## zinc-blende CdTe (F-43m), +1.6% uniaxial strain along [110], other dimensions held
MACE-MPA-0 (machine-learned potential) results
total energy per atom referenced to zero strain: 1.529 meV per atom
stress along the uniaxial loading direction (positive for tension): 0.824 GPa